First-principles data

- As1 B1 Ga1 N1 (space group P3m1, No. 156): DFT (r2SCAN) volumetric mass density 5.521 g/cm3, mean nearest-neighbor separation 1.803 Å, mean interatomic distance between arsenic and its 3 nearest neighbouring atoms 2.058 Å
- CuAuSb4 (space group Fdd2): DFT (r2SCAN) volumetric mass density 8.355 g/cm3, mean nearest-neighbor separation 2.682 Å, lattice parameter a 10.76 Å, cell parameter along the b axis 13.23 Å, c 8.349 Å, mean interatomic distance between copper and its 6 nearest neighbouring atoms 2.669 Å
- Cs$_2$AuI (cesium gold iodide) (space group P4/mmm, No. 123): hybrid DFT (HSE06) volumetric mass density 5.298 g/cm3, mean nearest-neighbor separation 3.896 Å, lattice parameter a 4.522 Å, c 9.036 Å, average nearest-neighbor distance at the 8-coordinate I site 3.956 Å
- intermetallic MoCo (space group P4/mmm, No. 123): DFT (r2SCAN) volumetric mass density 10.15 g/cm3, mean nearest-neighbor separation 2.613 Å, lattice parameter a 2.625 Å, c 3.677 Å, average nearest-neighbor distance at the 12-coordinate Co site 2.617 Å